First-principles data

| Formula | Case | Functional | Remark | Free-surface segregation energy from a substitutional site in bulk MoSi2 (negative if bound) (solute on the TiN fracture surface) [eV] |
|---|---|---|---|---|
| Sb occupying Si sites at the coincidence-lattice interface of tetragonal MoSi2(110) against N-terminated TiN(111) | one solute atom per 0.71 nm², matched at 4:9 surface cells, rotated by 0.1°, TiN strained by 0.9% and 0.6% | r²SCAN | not checked against measurements; an idealized interface, with no sites tried inside the TiN; the fracture surfaces are metastable | -1.74 |